PBEsol gives the band of the O-H stretch of weakly hydrogen-bonded OH bonded to Si (the higher in wavenumber of 2 such; one mode per cell) at the reacting site before the step O-HfI3* + H2O → O-HfI2(OH)* + HI (earlier: HfI4 binds at O-H and loses I as HI) on SiO₂(101) (α-cristobalite, 4.9 single silanols/nm²) (cell area 1.6 nm²) (remark: such values missed their lab check in r2SCAN+rVV10) a harmonic vibrational wavenumber ν̃ of 3620 cm-1.